Simulation summary

formula & system & theory & remark & result \\
\hline
a Ge dangling bond (backed by three O) near the interface of GeO2 on Ge(001) & 3.7 Å into the amorphous GeO2 from interface 2, total charge 0, reaction: Ge-H + H2O → Ge-OH + H2 & HSE06 + transition-state theory with a kT/h prefactor & one path at one site in one model; not checked against measurements & lg(k$_{f}$/s⁻¹), ZPE-corrected, at 125 °C -15.1; lg(k$_{f}$/s⁻¹), ZPE-corrected, at 400 °C -3.4 \\
nitrided SiO2 on Si(001) & Si dangling bond (backed by three Si, a centre of the Pb family) near the interface, 1.0 Å into the Si from interface 1, total charge 0, reaction: Si• + H2 → Si-H + H & LC-ωPBE + transition-state theory with a kT/h prefactor & one path at one site in one model; the released atom ends up bonded, not free; the same calculation in HSE06 missed its lab check & lg(k$_{f}$/s⁻¹), ZPE-corrected, at 125 °C 7.7; lg(k$_{f}$/s⁻¹), ZPE-corrected, at 400 °C 10.0; log10 k_−1 (k_−1 in s⁻¹, reverse step, ZPE-corrected) at 125 °C 8.9; log10 k_−1 (k_−1 in s⁻¹, reverse step, ZPE-corrected) at 400 °C 10.8 \\
defect-free O site near the all-amorphous interface of SiO$_{2}$ on InGaZnO$_{4}$, atomistic model 2 & 3.4 Å into the amorphous InGaZnO4 from interface 2, total charge +1, reaction: O-H → H on another O, sought towards the channel's middle & HISS + transition-state theory with a kT/h prefactor & one path at one site in one model; an end point may not be fully relaxed; not checked against measurements & lg(k$_{f}$/s⁻¹), ZPE-corrected, at 125 °C 7.8; lg(k$_{f}$/s⁻¹), ZPE-corrected, at 400 °C 10.1 \\
Al dangling bond (backed by three N) near the interface of Si$_{3}$N$_{4}$ on the polar faces of Al$_{0.25}$Ga$_{0.75}$N & 0.7 Å into the Al0.25Ga0.75N from interface 1, the metal face, (0001), of Al0.25Ga0.75N against Si3N4, total charge +1, reaction: Al-H + H on an anion → bare Al + H2 & HISS + transition-state theory with a kT/h prefactor & one path at one site in one model; not checked against measurements & lg(k$_{f}$/s⁻¹), ZPE-corrected, at 125 °C -0.1; lg(k$_{f}$/s⁻¹), ZPE-corrected, at 400 °C 5.4; log10 k_−1 (k_−1 in s⁻¹, reverse step, ZPE-corrected) at 125 °C 10.9; log10 k_−1 (k_−1 in s⁻¹, reverse step, ZPE-corrected) at 400 °C 11.9 \\
O vacancy near the interface of HfO$_{2}$/SiO$_{2}$ on the Si(001) substrate & 0.1 Å into the amorphous SiO2 from interface 3, the second interface of SiO2 with HfO2, total charge +1, reaction: H in the O vacancy → the vacancy + H on a nearby anion & r²SCAN + transition-state theory with a kT/h prefactor & one path at one site in one model; not checked against measurements & lg(k$_{f}$/s⁻¹), ZPE-corrected, at 125 °C -13.1; lg(k$_{f}$/s⁻¹), ZPE-corrected, at 400 °C -2.2 \\
a Si dangling bond (backed by three N) near the interface of Si3N4 on the polar faces of GaN & 1.0 Å into the amorphous Si3N4 from interface 2, the N face, (000-1), of GaN against Si3N4, total charge 0, reaction: Si• + H2 → Si-H + H & r²SCAN+rVV10 + transition-state theory with a kT/h prefactor & one path at one site in one model; not checked against measurements & lg(k$_{f}$/s⁻¹), ZPE-corrected, at 125 °C 7.7; lg(k$_{f}$/s⁻¹), ZPE-corrected, at 400 °C 10.1 \\
Si dangling bond backed by two C and one N near the nitrided SiO$_{2}$/4H-SiC(11-20) interface & 0.6 Å into the 4H-SiC from interface 1, total charge 0, reaction: Si• + HF → Si-F + H & RPBE + transition-state theory with a kT/h prefactor & one path at one site in one model; not checked against measurements & lg(k$_{f}$/s⁻¹), ZPE-corrected, at 125 °C 6.7; lg(k$_{f}$/s⁻¹), ZPE-corrected, at 400 °C 9.5 \\
O3≡Si• dangling bond near the SiO$_{2}$/Si$_{0.75}$Ge$_{0.25}$(001) interface, with the Si$_{0.75}$Ge$_{0.25}$ pseudomorphically strained to Si & 3.6 Å into the amorphous SiO2 from interface 2, total charge 0, reaction: Si-H + HF → Si-F + H2 & HISS + transition-state theory with a kT/h prefactor & one path at one site in one model; not checked against measurements & lg(k$_{f}$/s⁻¹), ZPE-corrected, at 125 °C -9.1; lg(k$_{f}$/s⁻¹), ZPE-corrected, at 400 °C 0.1 \\
vacant O site near the boundary between HfO$_{2}$/SiO$_{2}$ and a Si$_{0.75}$Ge$_{0.25}$(001) layer constrained to the in-plane Si lattice constant & 0.3 Å into the Si0.75Ge0.25 from interface 1, the upper (001) face of Si0.75Ge0.25 against SiO2, total charge 0, reaction: Si-Si + H2O → Si-OH + H-Si & HISS + transition-state theory with a kT/h prefactor & one path at one site in one model; not checked against measurements & lg(k$_{f}$/s⁻¹), ZPE-corrected, at 125 °C -29.5; lg(k$_{f}$/s⁻¹), ZPE-corrected, at 400 °C -11.9; log10 k_−1 (k_−1 in s⁻¹, reverse step, ZPE-corrected) at 125 °C -10.4; log10 k_−1 (k_−1 in s⁻¹, reverse step, ZPE-corrected) at 400 °C -0.7 \\
a Ga dangling bond (backed by two As and one O) near the interface of Al2O3 on cation-terminated In0.5Ga0.5As(001) & 0.5 Å into the In0.5Ga0.5As from interface 2, the lower cation-terminated (001) face of In0.5Ga0.5As against Al2O3, total charge 0, reaction: Ga-H → bare Ga + H in a nearby bond & RPBE + transition-state theory with a kT/h prefactor & one path at one site in one model; the bonds that change differ from those named; not checked against measurements & lg(k$_{f}$/s⁻¹), ZPE-corrected, at 125 °C 1.7; lg(k$_{f}$/s⁻¹), ZPE-corrected, at 400 °C 6.5 \\
V_O near the a-HfO$_{2}$/a-In$_{2}$O$_{3}$ interface & 0.0 Å into the amorphous HfO2 from interface 1, total charge +1, reaction: H in the O vacancy → the vacancy + H on a nearby anion & HSE06 + transition-state theory with a kT/h prefactor & one path at one site in one model; an end point may not be fully relaxed; may include a change elsewhere in the stack; more than one step, with one saddle converged; not checked against measurements & lg(k$_{f}$/s⁻¹), ZPE-corrected, at 125 °C -13.4; lg(k$_{f}$/s⁻¹), ZPE-corrected, at 400 °C -2.4 \\
Ge dangling bond with two Ge and one Si back-bond near the SiO$_{2}$/Si$_{0.25}$Ge$_{0.75}$(001) interface, the Si$_{0.25}$Ge$_{0.75}$ relaxed & 0.5 Å into the Si0.25Ge0.75 from interface 2, total charge 0, reaction: Ge• + H2 → Ge-H + H & HISS + transition-state theory with a kT/h prefactor & one path at one site in one model; the released atom ends up bonded, not free; the reactants have a lower arrangement; the same calculation in HSE06 missed its lab check & lg(k$_{f}$/s⁻¹), ZPE-corrected, at 125 °C 7.8; lg(k$_{f}$/s⁻¹), ZPE-corrected, at 400 °C 10.1 \\
silicon dangling bond with two N neighbors and one O neighbor, near the interface between Si(001) and Si$_{2}$N$_{2}$O & 3.5 Å into the amorphous Si2N2O from interface 1, total charge 0, reaction: Si• + H2O → Si-OH + H & RPBE + transition-state theory with a kT/h prefactor & one path at one site in one model; the released atom ends up bonded, not free; not checked against measurements & lg(k$_{f}$/s⁻¹), ZPE-corrected, at 125 °C 1.2; lg(k$_{f}$/s⁻¹), ZPE-corrected, at 400 °C 6.2; log10 k_−1 (k_−1 in s⁻¹, reverse step, ZPE-corrected) at 125 °C -1.7; log10 k_−1 (k_−1 in s⁻¹, reverse step, ZPE-corrected) at 400 °C 4.5 \\
ordinary Zn–O bond in the vicinity of the interface of amorphous Al$_{2}$O$_{3}$ on amorphous InGaZn$_{4}$O$_{7}$ & 0.1 Å into the amorphous InGaZn4O7 from interface 2, total charge 0, reaction: Zn-O + H2O → Zn-OH + H-O & r²SCAN + transition-state theory with a kT/h prefactor & one path at one site in one model; the bonds that change differ from those named; an end point may not be fully relaxed; more than one step, with one saddle converged; not checked against measurements & lg(k$_{f}$/s⁻¹), ZPE-corrected, at 125 °C -3.1; lg(k$_{f}$/s⁻¹), ZPE-corrected, at 400 °C 3.7 \\